[r²SCAN on r²SCAN+rVV10 geometries] surface of dried amorphous SiO2, with exposed Si atoms under strain and 1.4 free OH per square nanometre, C atom (bonded to 3 F and C) of intact adsorbed CF3COOH, adsorption density 0.69 nm⁻² (remark: one small patch, and a learned potential made the glass; the surface is metastable, as it has a lower form; at best metastable, as a reacted form is lower): ground-state q_Bader(C) = 1.94 e